We ran DFT-PBEsol on tetragonal ordered Hg0.2Zn0.8S (space group I-4) and found that its C13 is 62.85 GPa, its C33 is 99.57 GPa, its C44 is 42.37 GPa, its Poisson's ratio (Voigt–Reuss–Hill average) is 0.323, its longitudinal sound speed in the polycrystalline material is 4.745 km/s and its v_t (polycrystal) is 2.427 km/s.

We ran DFT-PBEsol on Li2MgPbSe4 (space group I-4) and found that its C13 is 27.68 GPa, its C33 is 41.85 GPa, its C44 is 16.98 GPa, its Poisson's ratio (Voigt–Reuss–Hill average) is 0.342, its longitudinal sound speed in the polycrystalline material is 3.167 km/s and its v_t (polycrystal) is 1.552 km/s.

We ran DFT-PBEsol on rhombohedral InTaF6 (space group R-3m) and found that its C13 is 10.06 GPa, its C33 is 20.02 GPa, its C44 is 4.40 GPa, its Poisson's ratio (Voigt–Reuss–Hill average) is 0.366 and its longitudinal sound speed in the polycrystalline material is 2.162 km/s.

We ran DFT-PBEsol on tetragonal Cu2ScGaSe4 (space group I-42m) and found that its C13 is 58.93 GPa, its C33 is 78.63 GPa, its C44 is 15.23 GPa and its Poisson's ratio (Voigt–Reuss–Hill average) is 0.420.

We ran DFT-PBEsol on hexagonal TaSnSe2 (space group P-6m2) and found that its C13 is 24.51 GPa, its C33 is 177.8 GPa, its C44 is 5.72 GPa, its direction-averaged Drude plasma frequency is 4.008 eV, its ħω_p,ab is 4.657 eV and its c-axis unscreened plasma energy is 2.192 eV.

When In2GaAl3P6 (space group P31m) is calculated with DFT-PBEsol, the C13 is 41.32 GPa, the C33 is 160.2 GPa, the C44 is 32.95 GPa, the Poisson's ratio (Voigt–Reuss–Hill average) is 0.282, the empirical-model Hv is 6.104 GPa and the longitudinal sound speed in the polycrystalline material is 6.105 km/s.

When rhombohedral TiInSeS (space group R3m) is calculated with DFT-PBEsol, the C13 is 24.99 GPa, the C33 is 63.09 GPa, the C44 is 9.87 GPa, the Poisson's ratio (Voigt–Reuss–Hill average) is 0.336, the longitudinal sound speed in the polycrystalline material is 3.612 km/s and the v_t (polycrystal) is 1.796 km/s.

When rhombohedral Rb2PbSe2O8 (space group R-3m) is calculated with DFT-PBEsol, the C13 is 22.83 GPa, the C33 is 66.64 GPa, the C44 is 18.05 GPa, the Poisson's ratio (Voigt–Reuss–Hill average) is 0.305, the longitudinal sound speed in the polycrystalline material is 3.430 km/s and the v_t (polycrystal) is 1.817 km/s.